{"compound": "Pt2Sc2Se7", "space_group": "Fd-3m, No. 227", "method": "mBEEF", "remark": "doubtful: it includes the strain energy of another functional's geometry", "formation energy [eV/atom]": -0.91}
{"compound": "Au8Sn", "space_group": "I4/mmm, No. 139", "method": "PET-OMat-S (machine-learned potential)", "formation energy [eV/atom]": -0.03}
{"compound": "GeNi3Te2", "space_group": "P6_3/mmc, No. 194", "system": "two-dimensional structure, 1L nanosheet", "method": "rMS-RPBEl", "remark": "doubtful: it includes the strain energy of another functional's geometry", "formation energy [eV/atom]": -0.31}
{"compound": "CaGePdZn2", "space_group": "Imm2, No. 44", "method": "r2SCAN meta-GGA", "formation energy [eV/atom]": -0.50}
{"compound": "Cd2HgTe3", "space_group": "Imm2, No. 44", "method": "HSE06 hybrid DFT", "formation energy [eV/atom]": -0.49}
{"compound": "NiAl2B2", "space_group": "P4/mbm", "method": "PET-OMat-S (machine-learned potential)", "formation energy [eV/atom]": -0.18}
{"compound": "I4Na3Tl", "space_group": "Cmmm, No. 65", "method": "r2SCAN meta-GGA", "formation energy [eV/atom]": -1.41}
{"compound": "As6Cd6RaSr2", "space_group": "P-31m, No. 162", "method": "HSE06 hybrid DFT", "formation energy [eV/atom]": -0.72}
{"compound": "Bi4CaY3", "space_group": "P2/c, No. 13", "method": "MACE-MPA-0 (machine-learned potential)", "formation energy [eV/atom]": -0.85}
{"compound": "Sb4Se3", "space_group": "R-3m, No. 166", "method": "HSE06+D3(BJ)", "remark": "doubtful: it includes the strain energy of another functional's geometry", "formation energy [eV/atom]": -0.16}
{"compound": "TaW3S2Se6", "space_group": "P-6m2", "method": "rev-vdW-DF2", "remark": "doubtful: it includes the strain energy of another functional's geometry", "formation energy [eV/atom]": -0.72}
{"compound": "As2AuCs5", "space_group": "R-3m, No. 166", "method": "PET-OMat-S (machine-learned potential)", "formation energy [eV/atom]": -0.40}
{"compound": "InO7ScSi2", "space_group": "C2, No. 5", "method": "DFT (PBEsol)", "formation energy [eV/atom]": -2.81}
{"compound": "cesium silver iron chloride (Cs2AgFeCl6)", "space_group": "Fm-3m, No. 225", "method": "AM05", "remark": "not the ground state; doubtful: it includes the strain energy of another functional's geometry", "formation energy [eV/atom]": -1.34}
{"compound": "Au6CuSn12", "space_group": "R-3, No. 148", "method": "optB86b-vdW", "remark": "doubtful: it includes the strain energy of another functional's geometry", "formation energy [eV/atom]": -0.11}
{"compound": "Fe2NbV", "space_group": "P4/mmm, No. 123", "method": "r2SCAN meta-GGA", "remark": "doubtful: it includes the strain energy of another functional's geometry", "formation energy [eV/atom]": 0.08}